GGA-PBEsol gives Ti-doped Σ3 (112)[1-10] symmetric tilt grain boundary of fcc Ir (one solute atom per 0.72 nm²) (remark: the same calculation in r2SCAN missed its lab check) a ΔE_seg for the most stable segregation site, bulk Ir substitutional reference (negative = attractive) of 0.09 eV.